Q: What does HSE06 hybrid DFT give for the neutral Va$_{Nb}$ defect (next to 4 Nb and 12 V) in trigonal ZrNb$_3$V$_8$ (space group P3m1) (36 atoms per supercell, pure elements as reference) (remark: doubtful: it includes the strain energy of another functional's geometry)?
A: The E$_{form}$ is 5.79 eV.

Task: estimate the MACE-MPA-0 (machine-learned potential) result for the neutral Vac$_{Te}$ defect in monoclinic Y$_4$C$_2$Te (space group P2$_1$/m) (28 atoms per supercell, pure elements as reference).
Answer: E$_{form}$ 3.55 eV

Task: estimate the r2SCAN meta-GGA result for the neutral Vac$_{Sn}$ defect (site 2 of 4) in monoclinic Sn$_4$Si$_4$CGe$_7$ (space group Pm) (32 atoms per supercell, pure elements as reference).
Answer: E$_{form}$ 2.29 eV

Task: estimate the SevenNet-l3i5 (machine-learned potential) result for a neutral C interstitial in Ti3B2 (space group P4/mbm) (30-atom cell, B-rich).
Answer: E$_{form}$ -0.48 eV

Q: What does DFT (PBEsol) give for the neutral Vac$_{Cs}$ defect in tetragonal CsLiMgS$_2$ (space group I$\bar{4}$m2) (25 atoms per supercell, pure elements as reference)?
A: The E$_{form}$ is 3.82 eV.

Q: What does DFT (PBEsol) give for the neutral U$_{W}$ defect in tetragonal U$_2$W (space group I4/mmm) (W-rich limit, 27-atom supercell)?
A: The E$_{form}$ is -0.40 eV.

Task: estimate the DFT-LDA result for the neutral Vac$_{Ge}$ defect in rhombohedral CaGeO$_3$ (space group R$\bar{3}$) (40 atoms per supercell, pure elements as reference) (remark: doubtful: it includes the strain energy of another functional's geometry).
Answer: E$_{form}$ 11.96 eV

Q: What does DFT (PBEsol) give for the neutral In$_{i}$ defect in cubic Fr$_2$NaInBr$_6$ (space group Fm$\bar{3}$m) (30 atoms per supercell, pure elements as reference)?
A: The E$_{form}$ is 1.93 eV.

Task: estimate the r2SCAN meta-GGA result for the neutral C$_{i}$ defect in tetragonal Pd$_2$AuIn (space group P4/mmm) (32 atoms per supercell, pure elements as reference).
Answer: E$_{form}$ 3.49 eV

Task: estimate the SevenNet-0 (machine-learned potential) result for the neutral O$_{i}$ defect in monoclinic Na$_2$GeO$_3$ (space group Cm) (36 atoms per supercell, pure elements as reference).
Answer: E$_{form}$ 1.44 eV

Q: What does r2SCAN meta-GGA give for the neutral Vac$_{Al}$ defect (next to 6 Al, 4 Pt and 4 Ru) in tetragonal RuRhPt$_2$Al$_4$ (space group P4mm) (32 atoms per supercell, pure elements as reference)?
A: The E$_{form}$ is 3.16 eV.

Q: What does rMS-RPBEl give for a neutral Sn-on-Si antisite (site 2 of 7) in GeSi7C7Sn (space group Cm) (48-atom cell, from the pure elements) (remark: doubtful: it includes the strain energy of another functional's geometry)?
A: The E$_{form}$ is 2.86 eV.

Q: What does DFT (PBEsol) give for the neutral Vac$_{Te}$ defect (next to 3 Cd and 1 Mg) in monoclinic ordered Mg$_{0.2}$Cd$_{0.6}$Zn$_{0.2}$Te (space group Cm) (30 atoms per supercell, pure elements as reference) (remark: doubtful)?
A: The E$_{form}$ is 2.61 eV.

Task: estimate the PET-OMat-S (machine-learned potential) result for the neutral Vac$_{Rb}$ defect in rhombohedral RbCaCl$_3$ (space group R3c) (30 atoms per supercell, pure elements as reference).
Answer: E$_{form}$ 4.31 eV

Task: estimate the SOGGA11 result for the neutral Vac$_{Se}$ defect (site 3 of 3) in rhombohedral ordered MoSe$_{1.5}$Te$_{0.5}$ (space group R3m) (24 atoms per supercell, pure elements as reference) (remark: doubtful: it includes the strain energy of another functional's geometry).
Answer: E$_{form}$ 2.67 eV

Q: What does r2SCAN+SOC give for the neutral Al$_{Cu}$ defect in tetragonal TaCu$_2$Al (space group P4/mmm) (32 atoms per supercell, pure elements as reference) (remark: doubtful: it includes the strain energy of another functional's geometry)?
A: The E$_{form}$ is -0.03 eV.

Task: estimate the MACE-MPA-0 (machine-learned potential) result for a neutral Bi-on-Mg antisite (9-fold site) in Mg6IrBi2 (space group P31m) (27-atom cell, from the pure elements) (remark: doubtful: it relaxed to a cell whose proportions differ from the given one's by over 8%).
Answer: E$_{form}$ 0.40 eV

Q: What does AM05 give for the neutral N$_{i}$ defect in tetragonal ordered In$_{0.75}$Ga$_{0.25}$N (space group P$\bar{4}$m2) (32 atoms per supercell, pure elements as reference) (remark: doubtful: it includes the strain energy of another functional's geometry)?
A: The E$_{form}$ is 3.50 eV.

Q: What does DFT (PBEsol) give for the neutral Hf$_{Ni}$ defect (3-fold site) in monoclinic HfTi$_2$Ni$_2$Si$_3$ (space group Pm) (32 atoms per supercell, pure elements as reference)?
A: The E$_{form}$ is 1.01 eV.

Q: What does r2SCAN+D3(BJ)-ATM give for a neutral O vacancy (3-fold site) in LiAlSi2O6 (space group C222) (40-atom cell, from the pure elements)?
A: The E$_{form}$ is 6.27 eV.

Q: What does BEEF-vdW give for a neutral Cd vacancy (site 5 of 5) in Cd5ZnS6 (space group Pm) (24-atom cell, from the pure elements) (remark: doubtful: it includes the strain energy of another functional's geometry)?
A: The E$_{form}$ is 3.68 eV.

Q: What does r2SCAN+D3(BJ) give for the neutral Vac$_{Hf}$ defect (site 2 of 2) in trigonal ordered Hf$_{0.75}$Ti$_{0.25}$Se$_2$ (space group P$\bar{3}$m1) (36 atoms per supercell, pure elements as reference)?
A: The E$_{form}$ is 8.16 eV.

Task: estimate the optPBE-vdW result for the neutral Vac$_{Hf}$ defect in tetragonal HfTiMoNi (space group P4mm) (32 atoms per supercell, pure elements as reference) (remark: doubtful: it includes the strain energy of another functional's geometry).
Answer: E$_{form}$ 3.27 eV

Task: estimate the DFT (PBEsol) result for the neutral Vac$_{Bi}$ defect in trigonal Y$_6$PdBi$_2$ (space group P31m) (27 atoms per supercell, pure elements as reference).
Answer: E$_{form}$ 3.42 eV